omega-phase titanium, -1.2% [1-100] uniaxial strain
functional: spline MEAM (force field)
minimum optical phonon frequency ω_min at the Γ point (imaginary modes negative): 136.5 cm⁻¹

Sn₂Rh in I4/mcm, #140
functional: vdW-DF-cx
minimum optical phonon frequency ω_min at the Γ point (imaginary modes negative): 89.11 cm⁻¹

Bi₂NiLa in P4/nmm, #129, lattice fixed to that of LaPdBi₂
functional: PBEsol
minimum optical phonon frequency ω_min at the Γ point (imaginary modes negative): -48.10 cm⁻¹

YZr2N3 in I4/mmm, -1% biaxial strain in the (001) plane
functional: r2SCAN
minimum optical phonon frequency ω_min at the Γ point (imaginary modes negative): 177.4 cm⁻¹

LaTeBr in P4/nmm, #129, lattice fixed to that of LaTeCl
functional: PBEsol
minimum optical phonon frequency ω_min at the Γ point (imaginary modes negative): 62.32 cm⁻¹

Sn₂CdPbSe₄ in P2/m, #10, (001) biaxial strain, ε = +0.8%
functional: LDA
minimum optical phonon frequency ω_min at the Γ point (imaginary modes negative): 38.22 cm⁻¹

Sr₂CsO₆I in R-3, #148
functional: r2SCAN
minimum optical phonon frequency ω_min at the Γ point (imaginary modes negative): 49.22 cm⁻¹
mean clamped-ion dielectric constant: 3.071
static refractive index n(0) averaged over directions: 1.752
signed birefringence (nε − nω): 0.016

GaHf₂N in P6₃/mmc, #194, +1% [1-100] uniaxial strain
functional: r2SCAN
minimum optical phonon frequency ω_min at the Γ point (imaginary modes negative): 58.36 cm⁻¹

IrSc₂ in I4/mmm, #139
functional: r2SCAN
minimum optical phonon frequency ω_min at the Γ point (imaginary modes negative): 147.0 cm⁻¹
e-ph resistivity at 300 K (I ∥ ab): 52.93 μΩ cm
c-axis ρe-ph at 300 K: 22.55 μΩ cm
average distance an electron travels between collisions at 300 K: 4.135 nm

WTa₂C₂Si in I4mm, #107
functional: PBEsol
minimum optical phonon frequency ω_min at the Γ point (imaginary modes negative): 90.66 cm⁻¹

BiSAt in P2₁/m, #11, +1.5% [100] uniaxial strain
functional: rVV10
minimum optical phonon frequency ω_min at the Γ point (imaginary modes negative): 36.02 cm⁻¹

SrZn2P in I-4m2
functional: PET-OMat-S (machine-learned potential)
minimum optical phonon frequency ω_min at the Γ point (imaginary modes negative): 84.91 cm⁻¹

Pb₄GeS₃Se₂ in I4mm, #107
functional: PET-OMAD-S (machine-learned potential)
minimum optical phonon frequency ω_min at the Γ point (imaginary modes negative): -98.63 cm⁻¹

CdPb₄STe₄ in R-3m, #166, (0001) biaxial strain, ε = +1.6%
functional: PET-OMAD-S (machine-learned potential)
minimum optical phonon frequency ω_min at the Γ point (imaginary modes negative): 30.39 cm⁻¹

TiGaSi in Cmcm, -2.4% biaxial strain in the (001) plane
functional: r2SCAN
minimum optical phonon frequency ω_min at the Γ point (imaginary modes negative): 116.3 cm⁻¹

18R-ZnS in R3m
functional: r2SCAN
minimum optical phonon frequency ω_min at the Γ point (imaginary modes negative): 43.27 cm⁻¹
mean clamped-ion dielectric constant: 5.415
static refractive index n(0) averaged over directions: 2.327
signed birefringence (nε − nω): 0.008
expt.: ZnS (phase not stated): refractive index = 2.3 (approximate); ZnS (sphalerite, F-43m): electronic permittivity = 5.2; ZnS (wurtzite, P63mc): size of the birefringence = 0.004 (single crystal, at 1400 nm)

Au₂Mn in Immm, #71, lattice fixed to that of MnPt₂
functional: HSE06
minimum optical phonon frequency ω_min at the Γ point (imaginary modes negative): 94.83 cm⁻¹

Pb₂Hg₂AsP₂Sb in C2, #5, lattice fixed to that of Cd₂Pb₂AsP₂Sb
functional: r2SCAN
minimum optical phonon frequency ω_min at the Γ point (imaginary modes negative): 25.01 cm⁻¹

Si3CSn2 in Imm2
functional: PBEsol
minimum optical phonon frequency ω_min at the Γ point (imaginary modes negative): 56.35 cm⁻¹

MgRh5 in P-62m, -1% biaxial strain in the (0001) plane
functional: r2SCAN
minimum optical phonon frequency ω_min at the Γ point (imaginary modes negative): 127.2 cm⁻¹

TiSc₂O₅ in Cmc2₁, #36
functional: PBEsol
minimum optical phonon frequency ω_min at the Γ point (imaginary modes negative): 43.74 cm⁻¹

InGaS3 in P21/m
functional: LDA
minimum optical phonon frequency ω_min at the Γ point (imaginary modes negative): 36.06 cm⁻¹

InSiS₃ in P-31m, #162, (0001) plane strained biaxially by +1%, remaining dimensions unchanged
functional: vdW-DF3-opt2
minimum optical phonon frequency ω_min at the Γ point (imaginary modes negative): 45.61 cm⁻¹

Co₃Si in P6₃/mmc, #194
functional: PET-MAD-S 1.6 (machine-learned potential)
minimum optical phonon frequency ω_min at the Γ point (imaginary modes negative): 73.28 cm⁻¹

Al₂Ga₄P₅Sb in P3m1, #156, lattice fixed to that of Ga₄Al₂As₅Sb
functional: HSE06
minimum optical phonon frequency ω_min at the Γ point (imaginary modes negative): 45.24 cm⁻¹

La₃CdO in Pm-3m, #221
functional: PBEsol
minimum optical phonon frequency ω_min at the Γ point (imaginary modes negative): 68.76 cm⁻¹

GaInAl₂N₄ in Amm2, #38
functional: HSE12s+SOC
minimum optical phonon frequency ω_min at the Γ point (imaginary modes negative): 120.1 cm⁻¹

Hf₂CN₄ in P-3m1, #164
functional: PBEsol
minimum optical phonon frequency ω_min at the Γ point (imaginary modes negative): 114.7 cm⁻¹
mean clamped-ion dielectric constant: 6.422
static refractive index n(0) averaged over directions: 2.534
signed birefringence (nε − nω): 0.384

Pd₂RuMg in P4/mmm, #123
functional: HSE06
minimum optical phonon frequency ω_min at the Γ point (imaginary modes negative): 115.8 cm⁻¹

Sn₄Ge₇Pb in P3m1, #156
functional: GFN1-xTB (tight binding)
minimum optical phonon frequency ω_min at the Γ point (imaginary modes negative): 20.78 cm⁻¹

CdKSbCl₆ in P312, #149, (0001) plane strained biaxially by -3%, remaining dimensions unchanged
functional: PBEsol
minimum optical phonon frequency ω_min at the Γ point (imaginary modes negative): 22.69 cm⁻¹
mean clamped-ion dielectric constant: 3.402
static refractive index n(0) averaged over directions: 1.845
signed birefringence (nε − nω): -0.166

scheelite-type zirconium silicate, (001) biaxial strain, ε = +0.8%
functional: r2SCAN
minimum optical phonon frequency ω_min at the Γ point (imaginary modes negative): 198.8 cm⁻¹